We ran rev-vdW-DF2//PBE0-D3(BJ) on the gas-phase reaction Al(C2H5)2(MeCp) → AlH(C2H5)(MeCp) + C2H4 (remark: the same calculation in ωB97M-V missed its lab check on main-group barriers) and found that its activation enthalpy at 298 K (one step) is 132.3 kJ mol⁻¹.
When the gas-phase reaction BH2N(C(CH3)(NCH(CH3)2))(CH(CH3)2) → CH3CH(CH3)NC(CH3)NC(CH3)CH3 + BH3 is calculated with RPBE//PBE0-D3(BJ) (remark: the same calculation in ωB97M-V missed its lab check on main-group barriers; the saddle lies below the separated products), the activation enthalpy at 298 K (one step) is 116.1 kJ mol⁻¹.